Simulation summary

When gaseous BHI2 is calculated with PBE0-D3(BJ), the dipole moment is 0.14 D, the HOMO energy is -7.65 eV, the calculated HOMO-LUMO gap is 5.27 eV, the zero-point energy is 34.0 kJ/mol and the standard entropy at 298 K is 307 J/(mol K).
We ran ωB97M-V without VV10//ωB97X-D3(BJ) on gaseous InMe2(NH3) (name: amminedimethylindium) and found that its dipole moment is 4.12 D.
When gaseous AuMe(PH3) is calculated with PBE0-D3(BJ), the dipole moment is 4.23 D, the HOMO energy is -6.69 eV, the calculated HOMO-LUMO gap is 6.08 eV, the zero-point energy is 164.7 kJ/mol, the standard entropy at 298 K is 333 J/(mol K) and the harmonic wavenumber of the strongest infrared band is 1013 cm-1.
We ran ωB97M-V without VV10//ωB97X-D3(BJ) on gaseous Hf(NEtMe)4 (name: tetrakis(ethylmethylamido)hafnium (TEMAH)) and found that its dipole moment is 0.17 D.
We ran rev-vdW-DF2 on gaseous Ti(C16H34N2O2)(OiPr)2 (C16H34N2O2 has SMILES CN(CCN(C)CC([O-])C(C)(C)C)CC([O-])C(C)(C)C) (from the crystal with space group P-1, 2 formula units per primitive cell) and found that its dipole moment is 4.37 D, its mean Ti-O bond length is 1.882 Å and its mean Ti-N bond length is 2.359 Å.
When gaseous W(N(SiH3)2)Cl4 is calculated with ωB97X-D3(BJ), the dipole moment is 4.29 D.
We ran scalar-relativistic r²SCAN on the Sr + Re system (two neutral atoms in free space) (for the lowest state found, signed by the polarity of the rhenium end) and found that its dipole moment (0.35 Å apart) is -2.09 D, its dipole moment (0.4 Å apart) is -3.21 D, its dipole moment (0.45 Å apart) is -1.80 D, its dipole moment (0.5 Å apart) is -0.51 D, its dipole moment (0.6 Å apart) is 1.39 D and its dipole moment (0.7 Å apart) is 1.20 D.
We ran ωB97M-V without VV10//ωB97X-D3(BJ) on gaseous Mo(NtBu)Me2 (name: (tert-butylimido)dimethylmolybdenum) and found that its dipole moment is 1.17 D.
When gaseous MoCl2(NMe2) (name: dichloro(dimethylamido)molybdenum) is calculated with ωB97M-V without VV10//ωB97X-D3(BJ), the dipole moment is 4.57 D.
When gaseous Rh(SiH2Cl)Cl2(CO) is calculated with ωB97X-D3(BJ), the dipole moment is 2.08 D.
We ran ωB97X-D3(BJ) on gaseous Ga(C2H5)2(HCOO) and found that its dipole moment is 0.35 D.
When an isolated pair of neutral V and Cu atoms (lowest electronic state found, positive if the Cu end is positive) is calculated with scalar-relativistic r²SCAN, the dipole moment (1.1 Å apart) is -4.62 D, the dipole moment (1.2 Å apart) is -4.40 D, the dipole moment (1.3 Å apart) is -4.20 D, the dipole moment (1.4 Å apart) is -3.94 D, the dipole moment (1.5 Å apart) is -3.66 D and the dipole moment (1.6 Å apart) is -3.38 D.
When gaseous Si(NMe2)2(OEt) (name: bis(dimethylamido)(ethoxo)silicon) is calculated with ωB97M-V without VV10//ωB97X-D3(BJ), the dipole moment is 0.91 D.
When gaseous HfH2F (name: fluorodihydridohafnium) is calculated with ωB97M-V without VV10//ωB97X-D3(BJ) (remark: a structure keeps a stray imaginary mode), the dipole moment is 0.40 D.
We ran scalar-relativistic r²SCAN on an isolated pair of neutral N and Ag atoms (lowest electronic state found, positive if the Ag end is positive) and found that its dipole moment (1.6 Å apart) is 2.56 D, its dipole moment (1.8 Å apart) is 3.08 D and its dipole moment (2 Å apart) is 3.23 D.
When gaseous TiCl2(NMe2)2 (name: dichlorobis(dimethylamido)titanium) is calculated with ωB97M-V without VV10//ωB97X-D3(BJ), the dipole moment is 4.36 D.
We ran ωB97M-V without VV10//ωB97X-D3(BJ) on gaseous BH3(NMe3) (name: trihydrido(trimethylamine)boron) and found that its dipole moment is 4.97 D.
We ran scalar-relativistic r²SCAN on an isolated pair of neutral Fe and I atoms (lowest electronic state found, positive if the I end is positive) and found that its dipole moment (0.7 Å apart) is -2.12 D, its dipole moment (0.8 Å apart) is -0.33 D, its dipole moment (0.9 Å apart) is -0.22 D, its dipole moment (1 Å apart) is -0.56 D, its dipole moment (1.1 Å apart) is -0.01 D and its dipole moment (1.2 Å apart) is 0.42 D.
When gaseous Rh(C2H5)ClI(PF3)2 is calculated with ωB97X-D3(BJ), the dipole moment is 5.22 D.
We ran ωB97M-V without VV10//ωB97X-D3(BJ) on gaseous [AlI3]2 (name: aluminium triiodide dimer) and found that its dipole moment is 0.89 D.
When gaseous Te(CF3) (name: (trifluoromethyl)tellurium) is calculated with ωB97M-V without VV10//ωB97X-D3(BJ), the dipole moment is 1.73 D.
We ran ωB97M-V without VV10//ωB97X-D3(BJ) on gaseous CF3NO (name: trifluoronitrosomethane) and found that its dipole moment is 0.23 D and its mean static electronic polarizability is 4.30 Å³.
When gaseous ZrMe (name: methylzirconium) is calculated with ωB97M-V without VV10//ωB97X-D3(BJ) (remark: a ground state's spin is unsure), the dipole moment is 0.67 D.
When gaseous CuH(P(CH3)3) is calculated with ωB97X-D3(BJ), the dipole moment is 7.26 D.